Simulation summary

- Mg₃CTe (Pm3̄m, No. 221), under biaxial strain of +1.2% in the (001) plane: PBEsol (remark: doubtful) mean high-frequency relative permittivity 12.25
- wurtzite beryllium telluride, under biaxial strain of -0.75% in the (0001) plane: r²SCAN mean high-frequency relative permittivity 6.920; vs experimental value: unstrained BeTe (zinc blende, F-43m): electronic permittivity = 7 (298 K, infrared reflection)
- lithium hydroxide (LiOH) (P4/nmm, No. 129), -2.4% [110] uniaxial strain, lateral dimensions fixed: PBE+D3(BJ) mean high-frequency relative permittivity 2.391, directionally averaged long-wavelength refractive index 1.546; vs experimental value: unstrained LiOH (P4/nmm): refractive index = 1.46 (at 589 nm)
- TlI-type silver chloride: r²SCAN mean high-frequency relative permittivity 4.857, directionally averaged long-wavelength refractive index 2.204; vs experimental value: AgCl (Fm-3m): electronic permittivity = 4 (square of refractive index), refractive index = 2